Relaxed structures from a DFT study of La on Zr's site next to N on O's site in ZrSiO4 (I41/amd)

They can include metastable forms, forms that only their symmetry keeps from distorting, and reference structures, such as a clean host or a free molecule. Many lattices were held, and may come from another functional. Learned potentials proposed many of the starting structures, and made any amorphous part.

A supercell with the defect (1 La, 1 N, 119 O, 30 Si and 29 Zr atoms, net moment 2 μB), relaxed in HSE06:
180
Lattice="-9.9342 3.3114 -8.982 3.3114 9.9342 8.982 9.9342 -3.3114 -8.982" pbc="T T T"
O 0.036 0.614 -16.819
Si 0.004 1.772 -15.709
O -1.213 1.697 -14.633
O 1.216 1.693 -14.621
Zr -3.307 1.658 -14.22
O 3.319 -0.445 -13.816
O -0.016 3.775 -13.147
Zr 0.004 1.695 -12.712
O 2.099 1.642 -12.308
O -4.512 1.664 -12.299
O -2.078 1.663 -12.315
O 2.079 4.925 -11.662
Zr 6.631 -1.651 -11.23
Si 3.319 1.639 -11.233
Si -3.286 1.664 -11.233
Zr 0 4.987 -11.227
O 0.023 0.447 -10.787
O -6.584 2.864 -10.807
O 0.02 2.883 -10.81
O 3.306 6.99 -10.329
O 3.321 0.415 -10.164
O -3.256 2.883 -10.159
O 3.322 2.853 -10.156
Si 0.043 1.669 -9.729
Si 6.624 1.655 -9.734
Zr 3.311 4.937 -9.745
Zr -3.307 4.971 -9.734
O 5.407 -1.664 -9.314
O 7.838 -1.656 -9.32
O -5.399 4.958 -9.309
O -1.215 4.98 -9.31
O 1.216 4.975 -9.318
O 5.41 4.954 -9.323
O 5.412 1.642 -8.655
O 1.252 1.656 -8.65
O -1.167 1.673 -8.649
O 1.01 8.288 -8.618
La 3.288 8.278 -8.287
Si 6.625 -1.658 -8.236
Zr 3.333 1.608 -8.238
Zr -3.214 1.667 -8.245
Si -6.62 4.965 -8.236
Si 0.003 4.975 -8.233
O 3.329 -0.468 -7.824
O 3.313 3.624 -7.78
O -3.29 3.75 -7.815
O 3.334 6.009 -7.838
O -3.327 6.181 -7.815
O 6.633 -0.438 -7.161
O 6.606 3.749 -7.154
O -6.6 3.751 -7.151
O 0.017 3.754 -7.161
O -6.637 6.181 -7.157
O 6.639 6.179 -7.15
O -0.016 6.184 -7.144
Zr 0.048 1.665 -6.728
Zr 6.626 1.65 -6.738
Si 3.31 4.851 -6.726
Si -3.309 4.966 -6.738
Zr -0.08 8.282 -6.739
O 2.112 1.61 -6.303
O 4.549 1.608 -6.305
O -4.445 1.662 -6.317
O -2.033 1.666 -6.309
O 8.704 1.706 -6.307
O -4.562 8.271 -6.305
O -2.134 8.275 -6.315
O 1.998 8.279 -6.184
N 4.658 8.279 -5.998
O -4.528 4.963 -5.662
O -2.095 4.965 -5.659
O 8.712 4.987 -5.66
O 2.094 4.92 -5.646
O 4.521 4.936 -5.643
Si 3.331 1.624 -5.233
Si -3.239 1.665 -5.228
Si 9.923 1.687 -5.237
Zr -6.618 4.978 -5.242
Zr -0.004 4.971 -5.239
Zr 6.614 4.951 -5.238
Si -3.343 8.273 -5.233
Si 3.126 8.279 -5.078
O 0.014 0.446 -4.815
O 6.634 0.437 -4.82
O 0.02 2.881 -4.831
O 6.613 2.871 -4.817
O -6.637 7.057 -4.831
O -0.047 7.059 -4.804
O 6.626 7.064 -4.836
O -0.043 9.504 -4.806
O 3.33 2.849 -4.163
O -3.293 2.881 -4.161
O 9.93 2.894 -4.153
O -3.318 7.054 -4.161
O -3.329 9.488 -4.157
O 3.319 0.419 -4.147
O 3.244 7.036 -4.083
O 3.245 9.523 -4.083
Zr 9.925 4.977 -3.752
Si 0.011 1.669 -3.744
Si 6.624 1.652 -3.741
Zr 3.297 4.929 -3.727
Zr -3.309 4.97 -3.743
Si -6.631 8.271 -3.746
Si -0.025 8.282 -3.734
Si 6.615 8.276 -3.745
O -5.404 4.956 -3.335
O -1.223 4.967 -3.325
O 1.21 4.973 -3.321
O 5.385 4.973 -3.334
O 7.814 4.971 -3.33
O 5.409 1.642 -2.663
O -1.219 1.706 -2.681
O 1.233 1.7 -2.675
O 7.842 1.666 -2.665
O -5.404 8.233 -2.682
O 1.205 8.28 -2.663
O 5.39 8.278 -2.677
O 7.837 8.272 -2.675
O -1.231 8.289 -2.648
Si 6.595 4.966 -2.252
Zr 3.316 1.64 -2.242
Si -0.008 4.98 -2.247
Zr -3.323 8.273 -2.243
Zr 3.303 8.279 -2.18
O -3.317 3.75 -1.828
O 3.3 3.743 -1.827
O 9.881 3.762 -1.839
O -3.309 6.181 -1.829
O 3.302 6.179 -1.801
O 9.876 6.19 -1.843
O -3.27 10.369 -1.829
O 6.575 3.744 -1.183
O -0.007 3.769 -1.168
O -0.007 6.205 -1.178
O 6.573 6.186 -1.182
O 0.055 10.378 -1.179
Zr 0.007 1.686 -0.762
Si 9.802 4.976 -0.762
Zr -0.012 8.296 -0.751
Zr 6.63 8.261 -0.753
Si -3.196 11.583 -0.753
Si 3.284 4.956 -0.742
O 2.105 1.662 -0.34
O -2.095 8.284 -0.322
O 2.095 8.285 -0.319
O 4.529 8.277 -0.319
O 4.493 4.949 0.34
O -2.097 4.982 0.327
O 2.072 4.97 0.334
O 8.574 4.969 0.294
O -1.945 11.589 0.291
O -4.321 11.583 0.4
Zr -0.013 5.015 0.744
Si -3.316 8.275 0.749
Zr 6.557 4.958 0.751
Si 3.313 8.281 0.76
O -0.006 2.999 1.202
O 6.615 7.044 1.164
O -0.015 7.094 1.159
O 0.011 9.52 1.164
O 3.307 7.061 1.828
O 9.917 7.068 1.835
O 3.32 9.502 1.828
Si -0.005 8.304 2.241
Si 6.63 8.257 2.242
Zr -3.126 11.587 2.203
Zr 3.283 4.967 2.253
O 1.209 5.011 2.676
O 1.213 8.291 3.305
O 5.41 8.269 3.307
O 7.842 8.268 3.326
Zr 3.313 8.282 3.726
O 3.304 6.18 4.163
O 0.032 10.381 4.82
Zr 6.631 8.268 5.233
O 2.08 8.281 5.597
O 4.541 8.276 5.599
Si 3.309 8.279 6.657
O 3.308 9.567 7.636

A supercell with the defect (1 La, 1 N, 119 O, 30 Si and 29 Zr atoms), relaxed in HSE06:
180
Lattice="-9.9342 3.3114 -8.982 3.3114 9.9342 8.982 9.9342 -3.3114 -8.982" pbc="T T T"
O 0.04 0.644 -16.844
Si 0.007 1.78 -15.712
O -1.211 1.691 -14.638
O 1.22 1.713 -14.625
Zr -3.3 1.648 -14.216
O 3.376 -0.419 -13.741
O -0.026 3.776 -13.154
Zr 0.008 1.667 -12.72
O -2.076 1.645 -12.326
O -4.509 1.709 -12.294
O 2.106 1.657 -12.307
O 2.069 4.931 -11.68
Zr 6.635 -1.662 -11.217
Si 3.321 1.648 -11.227
Si -3.275 1.667 -11.234
Zr -0.01 4.976 -11.234
O 0.027 0.444 -10.791
O 0.013 2.876 -10.814
O -6.719 2.8 -10.711
O 3.301 6.983 -10.332
O 3.337 0.415 -10.168
O -3.206 2.888 -10.168
O 3.304 2.856 -10.148
Zr 3.285 4.949 -9.772
Si 0.039 1.664 -9.73
Si 6.625 1.666 -9.736
Zr -3.305 4.952 -9.72
O 5.383 4.852 -9.434
O 5.408 -1.665 -9.303
O 7.838 -1.648 -9.317
O -5.406 4.944 -9.306
O 1.205 4.948 -9.327
O -1.219 4.98 -9.309
O -5.201 1.761 -8.719
O -1.166 1.663 -8.643
O 1.25 1.652 -8.647
O 5.422 1.695 -8.639
O 1.043 8.272 -8.603
Si 6.628 -1.651 -8.23
Zr 3.322 1.611 -8.231
Zr -3.223 1.668 -8.232
Si -6.629 4.988 -8.242
Si 0.002 4.966 -8.235
La 3.343 8.28 -8.222
O 3.32 5.973 -7.87
O 3.336 -0.465 -7.823
O -3.283 3.749 -7.811
O -3.331 6.173 -7.805
O 3.339 3.597 -7.738
O 6.636 -0.415 -7.167
O 0.015 3.745 -7.161
O -6.672 3.758 -7.172
O -6.623 6.189 -7.157
O 6.601 4.018 -7.101
O -0.007 6.172 -7.144
Zr 0.039 1.658 -6.725
Zr 6.622 1.65 -6.745
Si 3.328 4.852 -6.721
Si -3.313 4.96 -6.731
Zr -0.01 8.276 -6.726
O 2.114 1.588 -6.29
O 4.559 1.598 -6.287
O -4.49 1.658 -6.301
O -2.055 1.658 -6.299
O 8.685 1.734 -6.304
O -4.555 8.264 -6.322
O -2.107 8.263 -6.333
O 2.037 8.279 -6.149
O 4.624 8.324 -6.114
O -4.54 4.943 -5.665
O -2.098 4.952 -5.654
O 8.667 5.038 -5.662
O 2.109 4.919 -5.64
O 4.544 4.977 -5.631
Si -3.324 8.26 -5.267
Si 3.332 1.619 -5.216
Si -3.273 1.656 -5.226
Si 9.915 1.69 -5.24
Zr -6.627 5.001 -5.219
Zr 0.002 4.967 -5.245
Si 3.319 8.289 -5.164
Zr 6.605 4.906 -5.106
O 6.678 7.036 -4.852
O 0.011 0.441 -4.815
O 6.646 0.435 -4.833
O 0.017 2.875 -4.832
O 6.598 2.853 -4.813
O -0.027 7.049 -4.813
O -6.65 7.067 -4.849
O -0.041 9.503 -4.804
O 3.341 2.851 -4.158
O 9.917 2.902 -4.16
O -3.309 7.04 -4.194
O -3.321 9.477 -4.199
O 3.32 0.414 -4.115
O -3.304 2.87 -4.148
O 3.315 7.055 -4.102
O 3.307 9.512 -4.092
Si -6.644 8.283 -3.767
Si 6.616 1.625 -3.733
Si 0.009 1.665 -3.745
Zr -3.306 4.948 -3.747
Zr 3.286 4.962 -3.729
Zr 9.947 4.98 -3.738
Si 6.643 8.248 -3.736
Si 0.002 8.272 -3.746
O 5.396 4.946 -3.295
O 7.821 4.933 -3.286
O -5.397 4.993 -3.324
O -1.221 4.959 -3.33
O 1.21 4.972 -3.322
O 5.401 1.613 -2.657
O -1.218 1.695 -2.679
O 1.233 1.703 -2.679
O 7.836 1.672 -2.667
O -5.406 8.244 -2.731
O 5.418 8.243 -2.672
O 7.853 8.227 -2.655
O -1.213 8.256 -2.671
O 1.218 8.277 -2.666
Zr -3.313 8.238 -2.325
Zr 3.303 1.628 -2.227
Si 6.603 4.946 -2.205
Si -0.01 4.979 -2.248
Zr 3.313 8.28 -2.229
O -3.286 6.165 -1.859
O -3.129 10.316 -1.909
O -3.321 3.743 -1.806
O 3.301 3.736 -1.827
O 9.911 3.753 -1.835
O 3.298 6.174 -1.815
O 9.906 6.179 -1.831
O 6.574 3.722 -1.154
O -0.019 3.773 -1.165
O -0.003 6.204 -1.179
O 6.582 6.175 -1.158
O 0.045 10.375 -1.188
Zr -0.001 1.685 -0.764
Zr 0 8.297 -0.765
Si -3.108 11.462 -0.759
Si 3.291 4.954 -0.75
Si 9.836 4.962 -0.748
Zr 6.63 8.258 -0.747
O -2.101 8.286 -0.362
O 2.097 1.696 -0.341
O 2.091 8.287 -0.329
O 4.532 8.282 -0.329
O -2.111 5.032 0.343
O 2.076 4.973 0.329
O 4.499 4.954 0.333
O 8.594 4.961 0.288
N -4.223 10.969 0.499
Si -3.372 8.319 0.617
Zr -0.008 5.026 0.744
Si 3.311 8.286 0.743
Zr 6.58 4.951 0.76
O -0.022 3.022 1.215
O 6.618 7.045 1.169
O -0.037 7.102 1.163
O -0.019 9.521 1.161
O -3.566 9.872 1.27
O 3.305 7.067 1.815
O 9.929 7.08 1.843
O 3.313 9.499 1.824
Zr 3.284 4.978 2.235
Si -0.037 8.312 2.246
Si 6.632 8.26 2.244
Zr -3.244 11.709 2.345
O 1.198 5.019 2.668
O 1.186 8.29 3.309
O 5.41 8.274 3.306
O 7.844 8.274 3.33
Zr 3.308 8.283 3.717
O 3.284 6.187 4.138
O 0.023 10.375 4.831
Zr 6.628 8.251 5.228
O 4.543 8.246 5.593
O 2.09 8.294 5.6
Si 3.321 8.276 6.668
O 3.352 9.562 7.648
